First-principles data

| Formula | Space group | System | Functional | Remark | Result |
|---|---|---|---|---|---|
| orthorhombic NbZr2N | Immm, orthorhombic | - | MACE-MPA-0 (machine-learned potential) | - | volume per atom 17.4 A^3/atom |
| Hf3SnSe8 | R-3m | - | r2SCAN+D3(BJ) | - | optical reflectivity at a wavelength of 589 nm 36.38 %; refractive index n (λ = 589 nm) 3.447; optical extinction coefficient at a wavelength of 589 nm 1.377; refractive index n (λ = 193 nm) 2.203; optical extinction coefficient at a wavelength of 193 nm 2.004 |
| Ba4Mg3Cd | P4/mmm | - | DFT-PBEsol | - | volume per atom 38.2 A^3/atom |
| tetragonal LiAlSiS4 | I-4, tetragonal | - | PET-OMAD-S (machine-learned potential) | - | volume per atom 20.9 A^3/atom |
| trigonal CoAuCu4Sn6 | P-3m1, trigonal | under 5 GPa | DFT-HSE06 | - | computed band gap 0.00 eV |
| hexagonal LaSH | P-6m2, hexagonal | - | DFT-r2SCAN | - | orientationally averaged effective hole mass (harmonic average) 0.465 mₑ; GH 53.34 GPa; Young's modulus (Voigt–Reuss–Hill average) 131.8 GPa; elastic stiffness coefficient c11 167.2 GPa; elastic stiffness coefficient c12 54.93 GPa |
| orthorhombic WCrFe | Imma, orthorhombic | - | MS-B86bl | - | DOS within ~0.2 eV of EF 1.064 states/eV per atom |
| WTeO6 | - | sheet | LDA+U | doubtful | electron work function 8.77 eV |
| orthorhombic Zr3V3Ir2 | Pmm2, orthorhombic | - | MS-PBEl | doubtful: it includes the strain energy of another functional's geometry | formation energy from the elements -0.33 eV per atom |
| trigonal TiNb3S8 | P-3m1, trigonal | - | rMS-RPBEl | doubtful: it includes the strain energy of another functional's geometry | formation energy from the elements -0.97 eV per atom |
| rhombohedral CoPt | R-3m, rhombohedral | under 10 GPa | PBEsol+DMFT | - | maximum long-time d-shell magnetic moment in the paramagnetic phase 1.264 μ_B; highest instantaneous on-site magnetic moment of the d electrons 1.773 μ_B; QP mass enhancement 2.909 |
| Ag2CrO2 | P-3m1 | spins parallel | DFT (LDA) | - | net magnetic moment μ 0.53 μB/atom |